Computed values

Formula; Space group; Functional; Result
Nb-Fe-Co-Ir compound NbFeCoIr; Pmmm; r2SCAN meta-GGA; "resistivity times mean free path along worst axis 12.8 ×10⁻¹⁶ Ω m²; spin polarisation of current -45 %"
SrCuAgGe₂ (strontium copper silver germanide); I-4m2; r2SCAN meta-GGA; resistivity times mean free path along worst axis 16.7 ×10⁻¹⁶ Ω m²